Simulation summary

crystal & symmetry & functional & lightness in the CIE L*a*b* color space & a* & CIELAB b* & colour coordinate C* (CIELAB) \\
\hline
Ba2SiN2 & Cmce & r2SCAN & 53 & -5 & 3 & 6 \\
Ga6Pu & P4/nbm & r2SCAN & 82 & 0.00 & -1 & 1 \\